Crystal	Symmetry	Functional	Remark	ΔHf [eV/atom]	expt.
Mg3SSe2	P3m1	DFT (PBE)	-	-1.30	-
Zr2V	P-6m2	DFT (PBEsol)	-	0.26	-
RuCoNiPdSi8	R3m	DFT (PBE)	-	-0.34	-
trigonal HfMoCN	P3m1	rSCAN	doubtful: it includes the strain energy of another functional's geometry	-0.76	-
Na2Co2C2O7	Cc	PBE+U	-	-1.77	-
hexagonal Pt6GeSi2	P-6	rSCAN	doubtful: it includes the strain energy of another functional's geometry	-0.55	-
monoclinic MgZn6O7	C2/m	DFT (PBEsol)	-	-1.59	-
tetragonal V9Ge2Si	P-4m2	DFT (PBE)	-	-0.38	-
hexagonal Hf3Si3N8	P-6	DFT (PBE)	doubtful: it includes the strain energy of another functional's geometry	-1.28	-
orthorhombic Hg2GeSe4	Ama2	DFT (LDA)	-	-0.13	-
rhombohedral PbSnCO	R3m	MACE-MPA-0 (machine-learned potential)	doubtful: it includes the strain energy of another functional's geometry	0.01	-
tetragonal KInSe2	I-42d	DFT (PBE)	-	-0.89	-
hexagonal ordered Sn0.25Ge0.75	P-6m2	DFT (PBE)	-	0.06	-
monoclinic HFeO2	C2/c	DFT (PBEsol)	-	-1.20	HFeO2 (goethite, Pnma): formation enthalpy = -561.9 kJ/mol
rhombohedral ordered In0.5Al0.25Ga0.25Sb	R3m	PET-OMat-S (machine-learned potential)	-	-0.11	-
tetragonal Sr2ZrMnO6	P4/mmm	AM05	not the ground state	-2.83	-
tetragonal YSc2GaN4	P4/mmm	DFT (r2SCAN)	-	-1.57	-
orthorhombic Ba3CrAs3	Cmce	DFT (PBE)	-	-0.86	-
orthorhombic TiCr3N2	Imm2	LAK	doubtful: it includes the strain energy of another functional's geometry	-0.24	-
tetragonal silver aluminate (AgAlO2)	P4/mmm	PBE+D3(BJ)	-	-1.39	-
rhombohedral ordered NaTa0.5Nb0.5O3	R3	DFT (PBE)	doubtful: it includes the strain energy of another functional's geometry	-2.57	-
Sr2InTaO6	C2/m	DFT (LDA)	doubtful: it includes the strain energy of another functional's geometry	-3.14	-
orthorhombic La2ScV	Pmm2	DFT (PBEsol)	doubtful	0.47	-
hexagonal TaMoN2I2	P-6m2	DFT (LDA)	doubtful: it includes the strain energy of another functional's geometry	-0.15	-
Ni3Ag3Ga2	Pmmm	RPBE	doubtful: it includes the strain energy of another functional's geometry	-0.01	-
Mg10TlCd	C2	revTPSS	doubtful: it includes the strain energy of another functional's geometry	-0.03	-
tetragonal MoVN2	P4/mmm	MACE-MPA-0 (machine-learned potential)	-	-0.56	-
tetragonal AuIn	P4/mmm	DFT (PBEsol)	-	-0.13	AuIn (phase not stated): formation enthalpy = -10.8 kcal/mol, or -0.234 eV/atom (298.15 K)
tetragonal Mn6PtNiN2	P4/mmm	DFT (r2SCAN)	-	0.11	-
orthorhombic IrAl3	Pmm2	DFT (PBEsol)	-	-0.45	-
monoclinic AuCo2AlO4	C2/m	DFT (PBEsol)	-	-1.08	-
orthorhombic HfTaSi2	Pmmm	DFT (LDA)	-	-0.40	-